Calculated properties

crystal, symmetry, system, functional, result
In3Al4P4As3, R3m, at 3 GPa, r²SCAN, lowest q = 0 optical phonon frequency ν_opt (minus sign if imaginary) 33.50 cm⁻¹
AlInSc₂N₄, P3m1, using the Sc₂GaAlN₄ cell parameters, GGA-PBEsol, lowest q = 0 optical phonon frequency ν_opt (minus sign if imaginary) 73.70 cm⁻¹
SnPb₇S₈, P4/mmm, -, GGA-PBEsol, lowest q = 0 optical phonon frequency ν_opt (minus sign if imaginary) -78.63 cm⁻¹
AlGaN₂, I4̄2d, -2.25% equibiaxial strain in (001), GGA-PBEsol, "lowest q = 0 optical phonon frequency ν_opt (minus sign if imaginary) 208.5 cm⁻¹; lattice thermal conductivity at room temperature, averaged over x, y and z 104.8 W/mK; κ_L (⊥ c, 300 K) 100.5 W/mK; c-axis component of the lattice thermal conductivity tensor at room temperature 113.2 W/mK; isotropic average of the lattice thermal conductivity tensor at room temperature in the absence of isotopic disorder 110.8 W/mK"
TlSrCsCl₆, P312, -, r²SCAN, lowest q = 0 optical phonon frequency ν_opt (minus sign if imaginary) 16.37 cm⁻¹; mean clamped-ion dielectric constant 2.531; directionally averaged long-wavelength refractive index 1.591; birefringence (n_e − n_o) -0.072
In₂SbTe, P4/mmm, -, GGA-PBEsol, lowest q = 0 optical phonon frequency ν_opt (minus sign if imaginary) 21.04 cm⁻¹
Sn₂Rh, I4/mcm, -, GGA-PBEsol, lowest q = 0 optical phonon frequency ν_opt (minus sign if imaginary) 91.57 cm⁻¹
CuO, P4₂/mmc, uniaxial strain ε = -1.6% along [100], GGA-PBEsol, lowest q = 0 optical phonon frequency ν_opt (minus sign if imaginary) 171.9 cm⁻¹
Ti₃Mg₅, I4/mmm, -, GGA-PBEsol, lowest q = 0 optical phonon frequency ν_opt (minus sign if imaginary) 135.6 cm⁻¹; basal-plane ρ_e-ph at room temperature 50.13 μΩ·cm; c-axis electron-phonon resistivity at room temperature 128.3 μΩ·cm; electron-phonon mass enhancement parameter λ 0.440; electron mean free path (EMFP) at room temperature 2.477 nm
NiB₄, R3̄m, -, MACE-MPA-0 (machine-learned potential), lowest q = 0 optical phonon frequency ν_opt (minus sign if imaginary) 204.1 cm⁻¹
Au₂Ta, I4/mmm, -, DFT-LDA, lowest q = 0 optical phonon frequency ν_opt (minus sign if imaginary) 121.0 cm⁻¹
Sn₈Rh₃Co, P422, -, MACE-MPA-0 (machine-learned potential), lowest q = 0 optical phonon frequency ν_opt (minus sign if imaginary) 58.01 cm⁻¹
LiCu₄I₅, R3̄m, -, r²SCAN, lowest q = 0 optical phonon frequency ν_opt (minus sign if imaginary) -43.67 cm⁻¹
Hf₃S₄Te₂, C2/m, +1% equibiaxial strain in (100), r²SCAN+D3(BJ), lowest q = 0 optical phonon frequency ν_opt (minus sign if imaginary) 43.16 cm⁻¹
SnHfSe₂Te₂, P3̄m1, -3.6% axial strain along [0001] at fixed cross-section, r²SCAN+D3(BJ), lowest q = 0 optical phonon frequency ν_opt (minus sign if imaginary) 27.47 cm⁻¹
white P, P-1, at 1.5 GPa, rVV10, lowest q = 0 optical phonon frequency ν_opt (minus sign if imaginary) 25.49 cm⁻¹
Al₃Ni₅, Cmmm, -, EAM (force field), lowest q = 0 optical phonon frequency ν_opt (minus sign if imaginary) 105.9 cm⁻¹
Au₂Pd₃Mg, P3̄m1, using the MgPd₃Cu₂ cell parameters, EAM (force field), lowest q = 0 optical phonon frequency ν_opt (minus sign if imaginary) 66.18 cm⁻¹
Ti₂GeN, R3̄m, -, HISS, lowest q = 0 optical phonon frequency ν_opt (minus sign if imaginary) 116.8 cm⁻¹
Cu₄ScMg, F4̄3m, -, HISS, lowest q = 0 optical phonon frequency ν_opt (minus sign if imaginary) 108.2 cm⁻¹
ScRhNi2, P4/mmm, on the lattice of ScRhPt2, HSE, lowest q = 0 optical phonon frequency ν_opt (minus sign if imaginary) 113.8 cm⁻¹
ZnRh₅, Cmmm, -, HSE, lowest q = 0 optical phonon frequency ν_opt (minus sign if imaginary) 117.2 cm⁻¹
ZnTl2SnAs4, I-42m, on the lattice of ZnIn2SnAs4, r²SCAN, lowest q = 0 optical phonon frequency ν_opt (minus sign if imaginary) 38.47 cm⁻¹
GaHg₂AgS₄, I4̄2m, -, DFT-LDA, lowest q = 0 optical phonon frequency ν_opt (minus sign if imaginary) 27.81 cm⁻¹
Ta₂HgO₆, Imm2, -, GGA-PBEsol, lowest q = 0 optical phonon frequency ν_opt (minus sign if imaginary) 18.87 cm⁻¹; mean clamped-ion dielectric constant 6.402; directionally averaged long-wavelength refractive index 2.530
stannite Cu2HgGeTe4, I-42m, -, r²SCAN, lowest q = 0 optical phonon frequency ν_opt (minus sign if imaginary) 36.29 cm⁻¹
ScHOSe, P2₁/m, using the YHOSe cell parameters, GGA-PBEsol, lowest q = 0 optical phonon frequency ν_opt (minus sign if imaginary) 79.51 cm⁻¹; mean clamped-ion dielectric constant 6.914; directionally averaged long-wavelength refractive index 2.630
AgNa₂F₃, Immm, -, r²SCAN, lowest q = 0 optical phonon frequency ν_opt (minus sign if imaginary) 77.68 cm⁻¹; mean clamped-ion dielectric constant 2.395; directionally averaged long-wavelength refractive index 1.548
SnSe2, I-42d, -, GGA-PBEsol, lowest q = 0 optical phonon frequency ν_opt (minus sign if imaginary) 28.76 cm⁻¹
Pb₅Si₃, Cm, -, PET-OMAD-S (machine-learned potential), lowest q = 0 optical phonon frequency ν_opt (minus sign if imaginary) 14.18 cm⁻¹
CaCdOSe, P63mc, -, SG4, lowest q = 0 optical phonon frequency ν_opt (minus sign if imaginary) 44.73 cm⁻¹
Al₅InAsSb₅, P3m1, at 1.5 GPa, GGA-PBEsol, lowest q = 0 optical phonon frequency ν_opt (minus sign if imaginary) 29.29 cm⁻¹